Computed values

## lithium tantalate (LiTaO₃), Nᵢ migration, rhombohedral, q = +3
r2SCAN meta-GGA results
remark: this method missed its lab check
migration barrier in the (0 0 1) plane: 0.84 eV